DFT results

VTeSe, sheet by LDA -> density of states within about 0.4 eV of the Fermi level 0.723 states/eV per atom, spin polarisation near the Fermi level -8.86 %, largest spin moment on one atom 0.645 μB